{"compound": "amorphous HfAl2O5", "system": "reaction Hf-O + H2 → Hf-H + H-O of one molecule with one Hf-O bond, at one 2.11 Å bond picked as typical, with the attacked Hf bonded to 7 O, and the leaving O to 2 Al and 1 Hf at angles of 100° and 101° to the bond", "method": "r2SCAN+rVV10", "remark": "this method missed its lab check on reaction energies; a learned potential made the glass; other bonds change too; the search is unsure in glasses with a metal; the attacked bond doesn't fully break", "reaction free energy (25 °C, 1 bar of each gas) [eV]": 2.81, "reaction free energy (400 °C, 1 bar of each gas) [eV]": 3.31, "reaction free energy (900 °C, 1 bar of each gas) [eV]": 4.00}
{"compound": "hydrogenated amorphous silicon carbon nitride (SiCN:H) with 21 at.% H (model composition Si46N32C26H28)", "system": "reaction Si-N + H2 → Si-H + H-N of one molecule with one Si-N bond, one representative bond, length 1.81 Å, reacting Si center with 3 N and 1 C neighbors, departing N with 3 Si at 113° and 121° relative to the bond", "method": "r2SCAN+rVV10", "remark": "this method missed its lab check on reaction energies; the glass is a bond-switching model; other bonds change too; this glass's gap and easiest reactions may be those of defects", "reaction free energy (25 °C, 1 bar of each gas) [eV]": 1.66, "reaction free energy (400 °C, 1 bar of each gas) [eV]": 2.16, "reaction free energy (900 °C, 1 bar of each gas) [eV]": 2.86}
{"compound": "amorphous-phase GeS2", "system": "reaction S-S + HBr → S-Br + H-S of one molecule with one S-S bond, selected S–S bond, r = 2.05 Å, low TS energy, attacked S bound to 1 S and 1 Ge, leaving S bound to 1 S and 1 Ge at 101° to the bond", "method": "r2SCAN+rVV10", "remark": "this method missed its lab check on reaction energies; a learned potential made the glass", "reaction free energy (25 °C, 1 bar of each gas) [eV]": 0.22, "reaction free energy (400 °C, 1 bar of each gas) [eV]": 0.72, "reaction free energy (900 °C, 1 bar of each gas) [eV]": 1.36}
{"compound": "amorphous-phase Si2N2O", "system": "reaction Si-N + CH3OH → Si-OCH3 + H-N of one molecule with one Si-N bond, one bond chosen as representative, 1.72 Å long, coordination 4 N at the attacked Si and 3 Si at the leaving N, angles to the bond at that N 118° and 128°", "method": "r2SCAN+rVV10", "remark": "this method missed its lab check on reaction energies; a learned potential made the glass; other bonds change too; the attacked bond doesn't fully break", "reaction free energy (25 °C, 1 bar of each gas) [eV]": 2.73, "reaction free energy (400 °C, 1 bar of each gas) [eV]": 3.54, "reaction free energy (900 °C, 1 bar of each gas) [eV]": 4.59}
{"compound": "amorphous SiOC (9 at.% C, no H, modeled as Si42C10O64)", "system": "reaction Si-O + CH3OH → Si-OCH3 + H-O of one molecule with one Si-O bond, one representative site, d(Si–O) = 1.63 Å, ∠Si–O–Si = 134°, attacked Si bound to 4 O, leaving O to 2 Si", "method": "r2SCAN+rVV10", "remark": "this method missed its lab check on reaction energies; the glass is a bond-switching model", "reaction free energy (25 °C, 1 bar of each gas) [eV]": 1.41, "reaction free energy (400 °C, 1 bar of each gas) [eV]": 2.13, "reaction free energy (900 °C, 1 bar of each gas) [eV]": 3.03}
{"compound": "amorphous-phase TiO2", "system": "reaction Ti-O + CH3OH → Ti-OCH3 + H-O of one molecule with one Ti-O bond, one bond chosen as representative, 1.95 Å long, coordination 6 O at the attacked Ti and 3 Ti at the leaving O, angles to the bond at that O 107° and 135°", "method": "r2SCAN+rVV10", "remark": "this method missed its lab check on reaction energies; a learned potential made the glass; other bonds change too; the search is unsure in glasses with a metal; the attacked bond doesn't fully break", "reaction free energy (25 °C, 1 bar of each gas) [eV]": 3.19, "reaction free energy (400 °C, 1 bar of each gas) [eV]": 3.99, "reaction free energy (900 °C, 1 bar of each gas) [eV]": 5.01}
{"compound": "amorphous-phase InGaZnO4", "system": "reaction Ga-O + HCl → Ga-Cl + H-O of one molecule with one Ga-O bond, single reaction site chosen for low E_TS and low E_product, 1.91 Å bond, first shell of attacked Ga: 5 O, of leaving O: 3 Ga, θ at O = 125° and 131° relative to the bond", "method": "r2SCAN+rVV10", "remark": "this method missed its lab check on reaction energies; a learned potential made the glass; other bonds change too; the search is unsure in glasses with a metal; the molecule falls apart with no barrier; includes a lasting rearrangement of the glass", "reaction free energy (25 °C, 1 bar of each gas) [eV]": -0.54, "reaction free energy (400 °C, 1 bar of each gas) [eV]": 0.02, "reaction free energy (900 °C, 1 bar of each gas) [eV]": 0.75}
{"compound": "amorphous-phase GeSe", "system": "reaction Ge-Ge + H2S → Ge-SH + H-Ge of one molecule with one Ge-Ge bond, at one 2.6 Å Ge–Ge bond selected for a low-lying TS, attacked centre linked to 2 Se and 1 Ge, leaving centre to 2 Se and 2 Ge with its back bonds at 103°, 110° and 127° to that bond", "method": "r2SCAN+rVV10", "remark": "this method missed its lab check on reaction energies; a learned potential made the glass; other bonds change too; includes a lasting rearrangement of the glass", "reaction free energy (25 °C, 1 bar of each gas) [eV]": 1.03, "reaction free energy (400 °C, 1 bar of each gas) [eV]": 1.63, "reaction free energy (900 °C, 1 bar of each gas) [eV]": 2.38}
{"compound": "amorphous-phase Ta2O5", "system": "reaction Ta-O + CH3OH → Ta-OCH3 + H-O of one molecule with one Ta-O bond, single site chosen for a low-energy TS and product: bond length 1.97 Å, Ta under attack bound to 6 O, departing O bound to 2 Ta with a bond angle of 171°", "method": "r2SCAN+rVV10", "remark": "this method missed its lab check on reaction energies; a learned potential made the glass; other bonds change too; the search is unsure in glasses with a metal; the attacked bond doesn't fully break", "reaction free energy (25 °C, 1 bar of each gas) [eV]": -0.11, "reaction free energy (400 °C, 1 bar of each gas) [eV]": 0.64, "reaction free energy (900 °C, 1 bar of each gas) [eV]": 1.58}
{"compound": "amorphous Si40C44H60 (SiC:H, [H] = 42 at.%)", "system": "reaction Si-Si + CH3OH → Si-OCH3 + H-Si of one molecule with one Si-Si bond, one bond, 2.39 Å, low-TS site, attacked Si: 2 C, 2 Si, leaving Si: 1 H, 2 C, 1 Si, at 98°, 116° and 116° to the bond", "method": "r2SCAN+rVV10", "remark": "this method missed its lab check on reaction energies; the glass is a bond-switching model", "reaction free energy (25 °C, 1 bar of each gas) [eV]": 0.23, "reaction free energy (400 °C, 1 bar of each gas) [eV]": 0.97, "reaction free energy (900 °C, 1 bar of each gas) [eV]": 1.91}
{"compound": "amorphous-phase Si4O5N2", "system": "reaction Si-O + HCl → Si-Cl + H-O of one molecule with one Si-O bond, attack on Si bonded to 3 O and 1 N, cleaving one typical 1.64 Å bond to O that bridges 2 Si at 117°", "method": "r2SCAN+rVV10", "remark": "this method missed its lab check on reaction energies; a learned potential made the glass", "reaction free energy (25 °C, 1 bar of each gas) [eV]": 1.81, "reaction free energy (400 °C, 1 bar of each gas) [eV]": 2.40, "reaction free energy (900 °C, 1 bar of each gas) [eV]": 3.16}
{"compound": "amorphous-phase GeSe2", "system": "reaction Ge-Se + HBr → Ge-Br + H-Se of one molecule with one Ge-Se bond, one bond selected for low E_TS, r = 2.39 Å, CN(attacked Ge) = 4 Se, CN(leaving Se) = 2 Ge, θ(Ge–Se–Ge) = 103°", "method": "r2SCAN+rVV10", "remark": "this method missed its lab check on reaction energies; a learned potential made the glass; counted from a lower form of the glass", "reaction free energy (25 °C, 1 bar of each gas) [eV]": 0.43, "reaction free energy (400 °C, 1 bar of each gas) [eV]": 0.96, "reaction free energy (900 °C, 1 bar of each gas) [eV]": 1.63}